Simulation summary

## monoclinic ZrO2 (P21/c), Ir on Zr's site, charge -2, spin 1/2, about C1 symmetry, nucleus: Zr with 7 O at 2.05 to 2.22 Å, 3.58 Å from the atom with the most spin
PBEsol on HSE06 geometries results
remark: this charge is never the stable one
site spin magnetisation (Voronoi-cell integration): 0.003 electrons

## abstraction reaction SiCl(CH₃)₃ + NH₂ → SiCl(CH₂)(CH₃)₂ + NH₃ in the gas phase
transition-state theory with Eckart tunneling on ωB97M-V//ωB97X-D3(BJ) results
log₁₀ of the rate coefficient in cm³ molecule⁻¹ s⁻¹ at 100 °C in the high-pressure limit: -17.0
log₁₀ of the rate coefficient in cm³ molecule⁻¹ s⁻¹ at 200 °C in the high-pressure limit: -16.3
log₁₀ of the rate coefficient in cm³ molecule⁻¹ s⁻¹ at 300 °C in the high-pressure limit: -15.8
log₁₀ of the rate coefficient in cm³ molecule⁻¹ s⁻¹ at 400 °C in the high-pressure limit: -15.3

## Sn adatom (single, isolated) on monolayer h-BN
r2SCAN+rVV10 results
remark: this method missed its lab check on metal adatoms
adsorption energy relative to the free atom (negative = bound): -0.553 eV

## (101) surface of α-cristobalite SiO₂ with 4.9 Q³ silanols/nm², band of the bend of CH bonded to two C and Ru (mixed with the C-C stretch of CH bonded to two C and Ru; the highest in wavenumber of 3 such; 2 modes per cell) at the reacting site before the step O-Ru(EtCp)* + N2H4 → O-Ru(NHNH2)* + EtCpH (earlier: Ru(EtCp)(dmpd) binds at O-H and loses dmpd as Hdmpd; dmpd = 2,4-dimethylpentadienyl), 1.6 nm² cell
PBEsol results
remark: not checked against measurements; another conformer than in r2SCAN+rVV10; rough, from few k-points
infrared band strength per cell, summed over the two in-plane axes: 3.2 km/mol

## amorphous Ga2O3, O atom (bonded to 3 Ga at 1.83 to 2.09 Å), defect-free, quenched sample 8
r2SCAN with semicore states results
remark: such values missed their lab check; a learned potential made the glass
nuclear quadrupole coupling constant C_Q of ¹⁷O: 5.97 MHz

## bond scission in CH₃OH* to give CH₃* and OH* on Ir(211) with a pre-existing CH₂CHCH₂ adlayer of density 1.8 nm⁻², 1.09 nm² cell
harmonic transition-state theory on RPBE//rev-vdW-DF2 results
log₁₀ of the forward rate constant k_f (s⁻¹) at 200 °C: -3.0
log₁₀ of the forward rate constant k_f (s⁻¹) at 300 °C: -0.2
log₁₀ of the forward rate constant k_f (s⁻¹) at 400 °C: 1.7
log10 of the reverse reaction rate per site in s⁻¹ at unit coverages and 300 °C: -9.9
log10 of the probability of reaction per impinging gas molecule at 300 °C, provided the layer does not block it: -17.2

## amorphous GaZnO_x (Ga/Zn = 1/2), O atom (bonded to 1 Ga and 3 Zn; 3.33 Å from the defect) at an O vacancy (charge +2; the missing O was bonded to 4 Zn; nearest metals Zn at 1.9 Å, Zn at 2.1 Å, Zn at 2.4 Å, Zn at 3.0 Å and Zn at 3.3 Å)
LAK on r2SCAN geometries results
remark: such values missed their lab check; a learned potential made the glass; the sign means little, as η is near 1
nuclear quadrupole coupling constant C_Q of ¹⁷O: 2.90 MHz

## zinc-blende boron phosphide, F-for-P substitution, charge -1, 1 unpaired electron, F relaxed off the site, no free-carrier scattering, 1e20 defects/cm³
HSE06 (partly with r2SCAN force constants) + T-matrix and Boltzmann transport results
remark: the same calculation in r2SCAN missed its lab check on dopants that give free carriers; leaves out scattering by the defect's spin or reorientation; from a small supercell, whose images affect the defect strongly
average inverse phonon lifetime due to defects at 1.5 THz: 0.21 ns⁻¹
average inverse phonon lifetime due to defects at 2 THz: 0.68 ns⁻¹
average inverse phonon lifetime due to defects at 3 THz: 4.2 ns⁻¹
average inverse phonon lifetime due to defects at 4 THz: 31 ns⁻¹
average inverse phonon lifetime due to defects at 6 THz: 110 ns⁻¹
average inverse phonon lifetime due to defects at 8 THz: 140 ns⁻¹

## AlN(101̄0) fully covered with Al–OH and N–H groups (one adsorbate per top-layer Al or N), band of the Al-O stretch of OH bonded to Al and Hf (one mode per cell) at the reacting site after the step O-H* + HfCl4 → O-HfCl3* + HCl, 0.9 nm² cell
r2SCAN+rVV10 results
remark: the product may have lower forms
harmonic frequency: 716 cm-1
harmonic frequency ω of the deuterated analog (D for H): 691 cm-1

## HZO (Pc, #7), Ga-for-Hf substitution paired with interstitial H, polar orthorhombic phase, Hf and Zr in alternate (001) planes, charge -1, spin 1/2, about C1 symmetry, nucleus: Zr with 7 O at 2.03 to 2.28 Å, 3.28 Å from the atom with the most spin
HSE06 results
remark: this charge is never the stable one; the isotropic part is numerically unsure by about 3 MHz; the isotropic part lacks core polarization
zirconium-91 principal hyperfine coupling (smallest in magnitude): -2.04 MHz
⁹¹Zr principal hyperfine coupling constant of intermediate magnitude: -2.54 MHz
largest-magnitude principal value of the ⁹¹Zr hyperfine tensor: -3.68 MHz

## single Co adatom on the Mo_0.75Zn_0.25 top layer of Mo(110)
transition-state theory on RPBE with r2SCAN+rVV10's prefactor results
remark: not checked against measurements; the added element's arrangement is assumed; the prefactor is assumed, and may be tenfold off
per-path rate constant for adatom exchange with a surface atom at 25 °C: 0.32 s⁻¹
per-path rate constant for adatom exchange with a surface atom at 100 °C: 120 s⁻¹
per-path rate constant for adatom exchange with a surface atom at 250 °C: 110000 s⁻¹
per-path rate constant for adatom exchange with a surface atom at 400 °C: 4.7e+06 s⁻¹

## [Zr(H₂PO₄)₂(H₂O)₆]2+ in water, square antiprismatic, singlet, ligand bound by 2 phosphoryl O, protonated at phosphoryl O ×4; ligand, in any protonation state: phosphate
ωB97M-V/SMD//B3LYP-D4 with no outer waters results
partial charge on Zr from IAO population analysis: 1.83 e
average charge of one H₂PO₄ ligand from intrinsic atomic orbital analysis: -0.51 e
average IAO charge per water ligand: 0.20 e
IAO charge on the most positive H: 0.450 e

## the gas-phase ligand exchange WCl6 + GeH4 → WHCl5 + GeH3Cl
transition-state theory with Eckart tunneling on ωB97M-V//ωB97X-D3(BJ) results
remark: not checked against measurements; part of the path wasn't followed, so the barrier may be higher
decadic logarithm of the fraction of reactive collisions in the infinite-pressure limit at 100 °C: -16.3
decadic logarithm of the fraction of reactive collisions in the infinite-pressure limit at 200 °C: -13.5
decadic logarithm of the fraction of reactive collisions in the infinite-pressure limit at 300 °C: -11.6
decadic logarithm of the fraction of reactive collisions in the infinite-pressure limit at 400 °C: -10.3

## amorphous InZnO_x (In/Zn = 5/1), In atom (bonded to 5 O and 1 H; to 6 O without the defect; 1.90 Å from the defect) at an O vacancy holding two H (charge 0; as two H on metals; the missing O was bonded to 2 In and 1 Zn; nearest metals Zn at 2.0 Å, In at 2.2 Å, In at 2.5 Å, Zn at 2.7 Å and In at 3.5 Å)
LAK on r2SCAN geometries results
remark: such values missed their lab check, which had only other elements; a learned potential made the glass; includes a lasting rearrangement of the glass
¹¹⁵In quadrupolar coupling constant C_Q: -209 MHz

## reaction MoH2Cp2(g) + 2 SiH3N(CH3)2(g) → MoSi2(s) + 2 CpH(g) + 2 CH3NCH2(g) + 4 H2(g)
ωB97M(2) with measured sublimation enthalpies and rev-vdW-DF2's formation energy of the solid results
remark: the same calculation in ωB97M-V missed its lab check
enthalpy of reaction at 298 K: 1.32 eV

## 4H-silicon carbide (P6₃mc, #186), As-for-Si substitution paired with interstitial N, 4H polytype, charge +1, C1 symmetry
RPBE at r2SCAN's lattice results
bond length r(N–C) in the defect centre: 1.355 angstrom

## CHCCH* → CHCC* + H* on Al/Ru-terminated RuAl(110)
optB88-vdW//rev-vdW-DF2 results
remark: the same calculation in rev-vdW-DF2 missed its lab check
E_a from the adsorbed reactant: 0.63 eV

## clean Rh(111), band of the in-plane vibration of H bonded to three Rh (the lower in wavenumber of 2 such; one mode per cell) at the reacting site before the step Cl* + H* → HCl (earlier: HCl dissociates at a bond to H), 1.0 nm² cell
PBEsol results
remark: such values missed their lab check in r2SCAN+rVV10
harmonic frequency: 781 cm-1

## hexagonal tantalum nitride (P6̄m2, #187), Zn-for-Ta substitution, rich limits set by the pure elements or spontaneous vacancies, ignoring other compounds
r²SCAN results
remark: not checked against measurements
Zn impurity formation energy in the Ta-rich limit, referenced to bulk Zn: 4.25 eV
Zn impurity formation energy in the N-rich limit, referenced to bulk Zn: 1.59 eV

## the reaction Ru(hfac)2(CO)2(g) + 3/2 CH3OH(g) → Ru(s) + 4 CF3CHO(g) + C2H4(g) + 7/2 CO(g), hfac: hexafluoroacetylacetonate
r2SCAN+rVV10//rev-vdW-DF2 results
remark: this method missed its lab check, putting depositions too far uphill
ZPE-uncorrected reaction energy (electronic energies only): 7.11 eV
reaction free energy at 200 °C with each gas at 1 bar: 1.43 eV
reaction free energy at 300 °C with each gas at 1 bar: 0.37 eV
reaction free energy at 400 °C with each gas at 1 bar: -0.68 eV

## in-plane Pd diffusion at the Cu(111)/TiN(111) coincidence interface (N-terminated TiN), matched at 4:3 surface cells, rotated by 30°, TiN strained by -2.4% and -2.4%
r²SCAN results
remark: this method missed its lab check; an idealized interface
activation enthalpy of diffusion in the [1̄01] direction, including any defect formation enthalpy: 1.35 eV
activation enthalpy of diffusion in the [12̄1] direction, including any defect formation enthalpy: 1.35 eV
change in diffusion activation energy from bulk to boundary (direction of lowest activation energy): -0.72 eV
E_a,gb(min) − E_a,bulk + ΔE_seg: -0.71 eV

## amorphous InZnO_x (In/Zn = 1/2), O atom (bonded to 1 In and 3 Zn; 2.62 Å from the defect) at an O vacancy holding one H (charge +1; as H on metal; the missing O was bonded to 4 Zn; nearest metals Zn at 1.8 Å, Zn at 1.8 Å, Zn at 2.0 Å, Zn at 2.4 Å and Zn at 3.1 Å)
LAK on r2SCAN geometries results
remark: such values missed their lab check; a learned potential made the glass
nuclear quadrupole coupling constant C_Q of ¹⁷O: -3.11 MHz

## Be and Ge co-doped wurtzite GaN (12.5% and 12.5% of cation sites, respectively), stress-free, one quasi-random Ga36Be6Ge6N48 cell
r²SCAN results
remark: the same calculation in r2SCAN+rVV10 missed its lab check
optical dielectric constant normal to the c-axis: 5.34
ε_∞ parallel to c: 5.54

## wurtzite GaN (P63mc), P on N's site next to interstitial N, charge +1, C1 symmetry, local vibrational mode: the 3rd highest of 6 found about its light atoms
r²SCAN results
remark: may lie within the host's longitudinal optical band
proportion of the vibrational mode's kinetic energy localised on the nitrogen of the defect: 0.23
mode kinetic energy fraction on N at 1.78 Å from the defect's P: 0.23
proportion of the vibrational mode's kinetic energy localised on the phosphorus of the defect: 0.08
mode kinetic energy fraction on N at 1.74 Å from the defect's P: 0.07
squared amplitude of the normalized mass-weighted eigenvector on a N atom close to the defect: 0.04
angle of the mode eigenvector to the crystallographic c axis at the defect's nitrogen atom: 39 degrees

## β-Si3N4(0001) with 6.0 OH and 6.0 NH per nm², N atom (in C11H24HfN3; bonded to 2 C and Hf; N-C 1.45 Å, N-Hf 2.12 Å) of reacted HfCp(NMe2)3 (turned into C11H24HfN3 (with H from the slab, on O)), coverage 0.67 per nm²
PBEsol ΔSCF on r2SCAN+rVV10 geometries results
remark: its lab check passed, but had no case like this; the surface is metastable, as it has a lower form; other products may be lower
N 1s core-level binding energy (CLBE, from the surface's pre-adsorption vacuum level, aligned to one measured peak): 402.69 eV
N 1s chemical shift referenced to the substrate's own N 1s line: -0.23 eV

## Ti interstitial in a-AlN, charge +1, mean over cells
r2SCAN+rVV10 on r2SCAN geometries results
remark: not checked against measurements; a learned potential made the glass; charge or spin leaves the guest in some cells; a lower path may be missing
overall barrier to travel 10 Å from the most stable position: 3.63 eV

## hydrogen-passivated Si(111) surface with one H per outermost Si atom, B atom (bonded to 4 H, and to Si of the surface) of intact adsorbed BH3, coverage 0.87 per nm²
PBEsol ΔSCF on r2SCAN+rVV10 geometries results
remark: its lab check passed, but had no case like this
B 1s core-level binding energy (CLBE, from the surface's pre-adsorption vacuum level, aligned to one measured peak): 193.11 eV

## monoclinic HfO2 (P21/c), N on O's site next to interstitial Cu, charge +1, spin 1/2, on the O site with 3 Hf at a mean 2.08 Å, about C1 symmetry, nucleus: N with 1 Cu at 1.90 Å and 3 Hf at 2.09 to 2.14 Å, part of the defect, 1.9 Å from the atom with the most spin
HSE06 results
integrated p spin density inside the atomic PAW sphere: 0.090 electrons

## gaseous BBrI2, name: bromodiiodoborane
binary-encounter-Bethe (BEB) theory on G0W0 levels//ωB97X-D3(BJ) results
remark: not checked against measurements
incident electron energy at maximum ionization cross section: 56 eV

## rutile GeO2 (P42/mnm), vacancy of O, net spin 1 μB at charge +1 and 0 μB at charge 0
r²SCAN results
remark: one charge is never the lowest (negative U); this method missed its lab check
E(+1/0) - E_VBM: 1.58 eV
E_CBM - E(+1/0): 0.93 eV

## sapphire (alumina), Mo-for-Al substitution, charge +1, spin 1, about C1 symmetry, nucleus: O with 3 Al at 1.85 to 2.01 Å and 1 Mo at 1.99 Å, 1.99 Å from the atom with the most spin
DD-PBE0 on HSE06 geometries results
isotropic ¹⁷O hyperfine constant A_iso: -0.75 MHz
anisotropic ¹⁷O hyperfine coupling constant b (A∥ = a + 2b): 3.24 MHz
nuclear quadrupole coupling constant of ¹⁷O: 2.17 MHz
site spin magnetisation (Voronoi-cell integration): 0.091 electrons

## gaseous SiHClI, name: chloroiodosilyl radical
G0W0@ωB97X-D3(BJ)//ωB97X-D3(BJ) results
remark: not checked against measurements
binding energy of occupied level 13, counted from the highest, with levels of like energy grouped: 21.8 eV
binding energy of occupied level 14, counted from the highest, with levels of like energy grouped: 25.7 eV